Calculated properties

At the optPBE-vdW level, a neutral Te vacancy (site 2 of 2) in La8Ge3AsTe4 (R-3m) (32-atom cell) shows a D(E) averaged from about 0.4 eV below to about 0.4 eV above EF of 0.420 states/eV per atom.

At the hybrid DFT (HSE06) level, AgIn2Sn2 (I4mm) (remark: doubtful: it includes the strain energy of another functional's geometry) shows a ΔHf of 0.08 eV atom⁻¹.

At the DFT (PBEsol) level, Zn4SnGe3N8 (P1) shows a me* of 0.15 m_e.

According to DFT (PBEsol), the (110) surface of TiIrZnGa (F-43m) (8.6 Å film) has a theoretical electronic band gap of 0.00 eV.

At the DFT (r2SCAN) level, niobium substituting for silicon in Mn5Si3-type Y5Si3 (1 in 12) shows a length of lattice vector a of 8.462 Å, a c-axis lattice parameter of 6.397 Å, an average bond length at the dopant site (11 nearest neighbors) of 3.157 Å and a volume change per atom of 0.424 %.

According to DFT (r2SCAN), a neutral tin vacancy in La3RhPt2Sn3 (P31m) (27-atom cell, from the pure elements) has a defect formation enthalpy ΔHf of 2.34 eV.

At the hybrid DFT (HSE06) level, Pd3Au3Ag3InSn5 (R3) shows a volume of 20.6 Å³/atom.

At the SG4 level, the (100) surface of BaSrSi (Pnma) (12.6 Å film) shows an E_vac − E_VBM of 1.71 eV.

At the DFT-LDA level, gallium substituting for aluminum in ScAl2Si (P4/mmm) (1 in 16) (remark: doubtful: it includes the strain energy of another functional's geometry) shows a substitutional energy of -0.10 eV.

Measurements on V2O3 (R-3c) find an ordered moment of 1.2 μB (for V). At the r2SCAN+rVV10 level, rhombohedral vanadium sesquioxide shows a D(E) averaged from about 0.4 eV below to about 0.4 eV above EF of 0.471 states/eV per atom, a spin polarization near the Fermi level of 99.04 % and a largest single-site spin moment (m_max) of 1.657 μB.

According to SevenNet-0 (machine-learned potential), the (100) facet of Nb2WSi2 (P4/mbm) (6.6 Å film) has a specific surface energy of 2.38 J/m2.

At the r2SCAN+rVV10 level, copper substituting for manganese in manganese selenide (I-4m2) (1 in 16) shows a substitutional energy of 1.94 eV.

According to revTPSS, a sheet of Sc2SbAsSTe5 (remark: doubtful) has an electron affinity (EA) of 4.66 eV.

At the SevenNet-l3i5 (machine-learned potential) level, the (10-10) facet of Rb2CdSnCl6 (R-3) (4.4 Å film) shows a specific surface energy of 0.07 J/m2.

At the PBEsol+DMFT level, TiMoAl4 (Imma) shows a maximum PM-phase persistent d-shell moment of 0.329 μB, a maximum equal-time d-shell moment of 1.748 μB and a quasiparticle mass enhancement of 1.284.

At the HSE12s+SOC level, the (110) facet of CrB-type YGe (15.8 Å film) shows a D(E) averaged from about 0.2 eV below to about 0.2 eV above EF of 0.547 states/eV per atom.

At the mTASK level, an isolated sheet of ZrTeSe4 (P2/m) (1 layer) shows an E_vac − E_VBM of 5.67 eV.

According to r2SCAN+rVV10, the (001) facet of LuNiAl2 (Cmcm) (6.8 Å film) has a D(E) averaged from about 0.2 eV below to about 0.2 eV above EF of 0.669 states/eV per atom.

At the hybrid DFT (HSE06) level, an isolated sheet of PbGe2Br6 shows an E_vac − E_VBM of 7.09 eV.

At the rev-vdW-DF2 level, In5GaSb6 (P1) shows a theoretical energy gap between occupied and unoccupied states of 0.000 eV.

According to PET-MAD-S 1.6 (machine-learned potential), InGa3AlP5 (Imm2) has a Hill-averaged shear modulus GH of 44.90 GPa, a Young's modulus (Voigt–Reuss–Hill average) of 112.6 GPa, a polycrystalline Poisson's ratio ν (Hill average) of 0.254, an empirically predicted hardness HV of 6.780 GPa, a vL (polycrystal) of 5.878 km/s and a speed of sound (shear waves, polycrystal) of 3.376 km/s.

At the rVV10 level, an isolated sheet of copper sulfate (P2_1/m) (2 layers) (remark: not the ground state) shows a net magnetization of 0.17 Bohr magnetons per atom.

According to DFT (r2SCAN), the (11-20) facet of MgHfAs2 (R-3m) (7.6 Å film) has a specific surface energy of 1.07 J/m2.

At the PBEsol+DMFT level, the (110) facet of RuCoCu2 (P4/mmm) (7.1 Å film) shows a maximum PM-phase persistent d-shell moment of 1.622 μB, a maximum equal-time d-shell moment of 1.850 μB and a quasiparticle mass enhancement of 3.040.